Computed values

IrAl<sub>3</sub> (space group No. 194), palladium replacing iridium (PdIr), 25% Pd
functional: PBEsol
density of states within about 0.4 eV of the Fermi energy: 0.268 states/eV per atom

ZnBi<sub>2</sub>O<sub>6</sub> (space group No. 162)
functional: MACE-MPA-0 (machine-learned potential)
modulus of rigidity (Hill average): 30.41 GPa
Hill Young's modulus E<sub>H</sub>: 83.33 GPa
elastic constant C<sub>11</sub>: 191.1 GPa
elastic constant C<sub>12</sub>: 115.5 GPa
elastic constant C<sub>13</sub>: 66.67 GPa
elastic constant C<sub>33</sub>: 126.5 GPa

MgHg5SeTe5 (space group Cm), Tl substituting for Hg (site 4 of 5), 10% Tl
functional: r2SCAN
calculated HOMO-LUMO gap: 0.000 eV

MgPb<sub>2</sub>Se<sub>3</sub> (space group No. 164), chlorine replacing selenium (ClSe) (site 3 of 4), 1 in 18
functional: SOGGA
calculated HOMO-LUMO gap: 0.000 eV

NdTeCl (001) surface (space group No. 129), 8.0 Å film
functional: PBEsol+SOC
ionization potential (IP): 5.48 eV

BaAu<sub>2</sub>Sn (space group No. 194), germanium replacing tin (GeSn), 1 in 8
functional: r2SCAN+SOC
density of states within about 0.4 eV of the Fermi energy: 0.459 states/eV per atom

Pb4SnS3Se2 (space group Cm), P substituting for Se (next to 6 Pb), 1 in 6
functional: PET-MAD-S 1.6 (machine-learned potential)
ΔE<sub>sub</sub>: 1.40 eV

LaCrFeP<sub>2</sub> (space group No. 119), cobalt replacing iron (CoFe), 1 in 5
functional: r2SCAN
remark: doubtful
a-axis length: 3.766 Å
unit cell dimension c: 11.95 Å
average bond length at the dopant site (4 nearest neighbors): 2.243 Å
volume change per atom: 0.104 %

CsRb<sub>2</sub>Au<sub>3</sub>As<sub>2</sub> (space group No. 12)
functional: PBEsol
a-axis length: 10.91 Å
b: 6.320 Å
unit cell dimension c: 7.826 Å
density: 7.253 g/cc
average nearest-neighbor distance ⟨d<sub>NN</sub>⟩: 2.915 Å
mean As–neighbor distance (3 nearest neighbors): 2.506 Å

CsO<sub>3</sub>Cl (11-20) surface (space group No. 160), 6.3 Å film
functional: r2SCAN+rVV10
ionization potential (IP): 6.61 eV

InI<sub>2</sub> (001) surface (space group No. 52), 16.6 Å film
functional: HSE06
ionization potential (IP): 6.70 eV

A15 Nb<sub>3</sub>Si (space group No. 223), magnesium replacing niobium (MgNb), 1 in 24
functional: r2SCAN
a-axis length: 5.105 Å
average bond length at the dopant site (14 nearest neighbors): 3.008 Å
volume change per atom: 0.394 %